Simulation summary

A neutral molybdenum vacancy (site 1 of 2) in V$_{2}$Mo$_{2}$S$_{3}$Te$_{5}$ (space group P3m1, No. 156) (supercell size: 36 atoms, reference: pure elements) was studied in HSE06 hybrid DFT (remark: doubtful: it includes the strain energy of another functional's geometry), where its formation energy equals 4.10 eV. A neutral gold vacancy in Bi$_{6}$AuPd (space group R$\bar{3}$, No. 148) (supercell size: 32 atoms, reference: pure elements) was studied in DFT (PBEsol), where its formation energy equals 0.82 eV. A neutral tellurium-on-zinc antisite defect (site 4 of 6) in Zn$_{6}$S$_{4}$SeTe (space group Cm, No. 8) (supercell size: 36 atoms, reference: pure elements) was studied in SevenNet-l3i5 (machine-learned potential), where its formation energy equals 2.75 eV. A neutral aluminum vacancy (12-fold site) in Al$_{4}$Cu$_{2}$Rh (space group Cmmm, No. 65) (supercell size: 42 atoms, reference: pure elements) was studied in vdW-DF (remark: doubtful: it includes the strain energy of another functional's geometry), where its formation energy equals 1.27 eV.